compound; space group; system; theory; result
SnSiO4; Pc; +3% biaxial strain in the (001) plane; PET-OMAD-S (machine-learned potential); "strain energy 2.701 meV per atom; mean in-plane stress σ∥ (positive = tensile) 0.876 GPa"
BiF₃ (bismuth trifluoride); #194; -; HSE06@PBE; calculated smallest direct gap 6.653 eV